Computed values

r2SCAN+rVV10 run on Pb5SnS5Te (space group P3m1), under biaxial strain of -1% in the (0001) plane (remark: doubtful: the gap is so narrow that the bands may be crossed or inverted) finished: calculated E_g = 0.12 eV
GGA-PBEsol run on FeCo8 (space group I4/mmm), uniaxial strain ∥ [110]: +2%, transverse dimensions constant finished: calculated E_g = 0.00 eV
HSE run on ZrMoVN3 (space group Imm2) finished: calculated E_g = 0.00 eV
HSE06+D3(BJ) run on Ag2SnCl6 (space group R-3), under biaxial strain of -1% in the (0001) plane finished: calculated E_g = 3.27 eV
r²SCAN run on Li3SbS4 (space group I4/mmm), at 4.5 GPa finished: calculated E_g = 0.00 eV
HISS run on NpB2Ge (space group R-3m) finished: calculated E_g = 0.00 eV
HSE run on UNi4In (space group F-43m) finished: calculated E_g = 0.00 eV
HSE run on Ba2Zn2GeSn (space group P-6m2) finished: calculated E_g = 0.00 eV
HSE run on TaWMo4CuIr (space group Pmm2), under biaxial strain of +3% in the (010) plane finished: calculated E_g = 0.00 eV
HSE run on Mo3Te4 (space group R-3), under biaxial strain of -1.6% in the (11-20) plane finished: calculated E_g = 0.00 eV [measured: unstrained Mo3Te4 (hR15, R-3): band gap = 0 eV (a metal, no gap)]
HSE run on Na3Cu3As2Se2S6 (space group P1), constrained to the Na3Cu3P2Se2S6 lattice finished: calculated E_g = 2.00 eV
HSE run on GaCuSO (space group R3m) finished: calculated E_g = 1.24 eV